Computed values

Crystal; Case; Functional; Perpendicular height of hydrogen measured from the outermost atoms of the clean surface [Å]; off-centre displacement of the hydrogen atom [Å]; Shortest H–Ti distance [Å]; Shortest H–Al distance [Å]; Bader net atomic charge Q(H) [e]; Largest shift in a host atom's position [Å]
single H_Al defect 5.4 Å beneath the Al-terminated Al₃Ti(110) surface; H against the vacancy wall, formation of the vacancy counted; rev-vdW-DF2; -5.47; 1.39; 1.97; 1.98; -0.70; 0.13